Calculated properties

r²SCAN gives wurtzite AlN:Sc with 16.7% cation substitution and Sc columns running along the c axis (Al40Sc8N48 periodic cell, no epitaxial constraint, relaxed lattice, free of domain walls) a piezoelectric charge constant d33 of 9.3 pm/V, a piezoelectric charge constant d31 of -3.5 pm/V, a piezoelectric charge constant d15 of -2.4 pm/V and a clamped-film piezoelectric coefficient d33,f along c of 6.49 pm/V.
LDA predicts that wurtzite-structure GaN containing 12.5 at.% zinc and 12.5 at.% hafnium relative to total cations (σ = 0, monodomain, single SQS configuration, Ga36Zn6Hf6N48) (remark: the same calculation in r2SCAN+rVV10 missed its lab check) has a piezoelectric charge constant d33 of 8.1 pm/V, a piezoelectric charge constant d31 of -3.4 pm/V, a piezoelectric charge constant d15 of -3.6 pm/V and a clamped-film piezoelectric coefficient d33,f along c of 5.30 pm/V.
PBEsol predicts that wurtzite GaN in which Be replaces 8.33% of the cations and O replaces 8.33% of the anions (σ = 0, monodomain, single SQS configuration, Ga44Be4N44O4) (remark: the same calculation in r2SCAN+rVV10 missed its lab check) has a piezoelectric charge constant d33 of 2.6 pm/V, a piezoelectric charge constant d31 of -0.9 pm/V, a piezoelectric charge constant d15 of -1.7 pm/V and a clamped-film piezoelectric coefficient d33,f along c of 2.11 pm/V.
r²SCAN predicts that the polar o-phase of ZrO2 (Pca2_1) with Ge substituting 6.25% of the cations and 3.12% of the O sites left vacant without charge compensation (stress-free, one Zr30Ge2O62 SQS, monodomain, 1 = long axis, 3 = polarization direction with fluorite as the nonpolar reference) (remark: not checked against measurements; functionals disagree widely) has a piezoelectric charge constant d33 of -2.3 pm/V and a clamped-film piezoelectric coefficient d33,f along c of -4.58 pm/V.
r²SCAN gives cation-codoped polar orthorhombic HfO2 containing Y (6.25% of cation sites) and Ta (6.25% of cation sites) (stress-free, one Hf28Y2Ta2O64 SQS, monodomain, 1 = long axis, 3 = polarization direction with fluorite as the nonpolar reference) (remark: not checked against measurements) a piezoelectric charge constant d33 of -1.7 pm/V, a piezoelectric charge constant d31 of -4.1 pm/V, a piezoelectric charge constant d32 of -1.7 pm/V, a piezoelectric charge constant d15 of -3.3 pm/V, a piezoelectric charge constant d24 of 7.0 pm/V and a clamped-film piezoelectric coefficient d33,f along c of -3.32 pm/V.
r²SCAN gives wurtzite-structure AlN containing 16.7 at.% boron and 16.7 at.% yttrium relative to total cations (σ = 0, monodomain, single SQS configuration, Al32B8Y8N48) (remark: the same calculation in r2SCAN+rVV10 missed its lab check) a piezoelectric charge constant d33 of 9.4 pm/V, a piezoelectric charge constant d31 of -4.2 pm/V, a piezoelectric charge constant d15 of -3.7 pm/V and a clamped-film piezoelectric coefficient d33,f along c of 6.20 pm/V.
PBEsol predicts that wurtzite-structure Al0.75Sc0.25N containing 2.08 at.% zinc and 2.08 at.% silicon relative to total cations (σ = 0, monodomain, single SQS configuration, Al34Sc12SiZnN48) (remark: the same calculation in r2SCAN+rVV10 missed its lab check) has a piezoelectric charge constant d33 of 16.6 pm/V, a piezoelectric charge constant d31 of -6.2 pm/V, a piezoelectric charge constant d15 of -3.1 pm/V and a clamped-film piezoelectric coefficient d33,f along c of 9.73 pm/V.
HSE06 predicts that wurtzite-type AlN with scandium substituted on 33.3% of the cation sites (σ = 0, monodomain, single SQS configuration, Al32Sc16N48) has a piezoelectric charge constant d33 of 22.6 pm/V, a piezoelectric charge constant d31 of -8.1 pm/V, a piezoelectric charge constant d15 of -2.2 pm/V and a clamped-film piezoelectric coefficient d33,f along c of 12.17 pm/V.
r²SCAN gives Al,Si-codoped polar orthorhombic (Pca2_1) Hf0.5Zr0.5O2 with Al on 6.25% and Si on 3.12% of the cation sites and compensating vacancies on 1.56% of the O sites (stress-free, one Zr15Hf14Al2SiO63 SQS, monodomain, 1 = long axis, 3 = polarization direction with fluorite as the nonpolar reference) (remark: not checked against measurements; the polar phase is strongly distorted; uncertain, as one strain is very soft) a piezoelectric charge constant d33 of -2.3 pm/V, a piezoelectric charge constant d31 of -6.0 pm/V, a piezoelectric charge constant d32 of -1.4 pm/V, a piezoelectric charge constant d15 of -12.7 pm/V and a piezoelectric charge constant d24 of 11.0 pm/V.
PBEsol predicts that Sn-substituted Pca2₁ ZrO2, 12.5% of cation sites (stress-free, one Zr28Sn4O64 SQS, monodomain, 1 = long axis, 3 = polarization direction with fluorite as the nonpolar reference) (remark: not checked against measurements) has a piezoelectric charge constant d33 of -4.4 pm/V, a piezoelectric charge constant d31 of -9.1 pm/V, a piezoelectric charge constant d32 of -2.2 pm/V, a piezoelectric charge constant d15 of -5.8 pm/V, a piezoelectric charge constant d24 of 6.4 pm/V and a clamped-film piezoelectric coefficient d33,f along c of -6.86 pm/V.
HSE06 predicts that ZrO2 (polar orthorhombic Pca2₁) doped with Sr on 3.12% of the cation sublattice and charge-balanced by vacancies on 1.56% of O sites (stress-free, one Zr31SrO63 SQS, monodomain, 1 = long axis, 3 = polarization direction with fluorite as the nonpolar reference) (remark: not checked against measurements) has a piezoelectric charge constant d33 of -1.4 pm/V, a piezoelectric charge constant d31 of -3.9 pm/V, a piezoelectric charge constant d32 of -3.1 pm/V, a piezoelectric charge constant d15 of -4.4 pm/V, a piezoelectric charge constant d24 of 6.6 pm/V and a clamped-film piezoelectric coefficient d33,f along c of -3.45 pm/V.
HSE06 predicts that La,Al-codoped polar orthorhombic (Pca2_1) HfO2 with La on 3.12% and Al on 3.12% of the cation sites and compensating vacancies on 1.56% of the O sites (stress-free, one Hf30LaAlO63 SQS, monodomain, 1 = long axis, 3 = polarization direction with fluorite as the nonpolar reference) (remark: not checked against measurements) has a piezoelectric charge constant d33 of -2.1 pm/V, a piezoelectric charge constant d31 of -3.3 pm/V, a piezoelectric charge constant d32 of -2.3 pm/V, a piezoelectric charge constant d15 of -3.3 pm/V, a piezoelectric charge constant d24 of 4.5 pm/V and a clamped-film piezoelectric coefficient d33,f along c of -3.67 pm/V.
PBEsol predicts that wurtzite GaN with Be on 16.7% of the cation sites and Zr on 16.7% of the cation sites (stress-free, one quasi-random Ga32Be8Zr8N48 cell, single domain) (remark: the same calculation in r2SCAN+rVV10 missed its lab check) has a piezoelectric charge constant d33 of 12.1 pm/V, a piezoelectric charge constant d31 of -4.9 pm/V, a piezoelectric charge constant d15 of -2.7 pm/V and a clamped-film piezoelectric coefficient d33,f along c of 7.84 pm/V.
PBEsol predicts that Hf0.5Zr0.5O2 (polar orthorhombic Pca2₁) doped with Sb on 18.8% of the cation sublattice and charge-balanced by vacancies on 4.69% of O sites (stress-free, one Hf13Zr13Sb6O61 SQS, monodomain, 1 = long axis, 3 = polarization direction with fluorite as the nonpolar reference) (remark: not checked against measurements; uncertain, as one strain is very soft) has a piezoelectric charge constant d33 of -1.5 pm/V, a piezoelectric charge constant d31 of -4.6 pm/V, a piezoelectric charge constant d32 of -2.7 pm/V, a piezoelectric charge constant d15 of -7.7 pm/V and a piezoelectric charge constant d24 of 5.9 pm/V.
r²SCAN gives polar o-Hf0.5Zr0.5O2 co-doped with cation-site Gd (3.12%) and anion-site F (1.56%) (stress-free, one Zr16Hf15GdO63F SQS, monodomain, 1 = long axis, 3 = polarization direction with fluorite as the nonpolar reference) (remark: not checked against measurements) a piezoelectric charge constant d33 of -1.8 pm/V, a piezoelectric charge constant d31 of -3.7 pm/V, a piezoelectric charge constant d32 of -2.3 pm/V, a piezoelectric charge constant d15 of -3.5 pm/V, a piezoelectric charge constant d24 of 7.6 pm/V and a clamped-film piezoelectric coefficient d33,f along c of -3.59 pm/V.
r²SCAN predicts that wurtzite AlN:Mg (6.25% of cation sites) with compensating N vacancies (2.08% of N sites) (σ = 0, monodomain, single SQS configuration, Al45Mg3N47) (remark: the same calculation in r2SCAN+rVV10 missed its lab check) has a piezoelectric charge constant d33 of 6.1 pm/V, a piezoelectric charge constant d31 of -2.4 pm/V, a piezoelectric charge constant d15 of -2.8 pm/V and a clamped-film piezoelectric coefficient d33,f along c of 4.66 pm/V.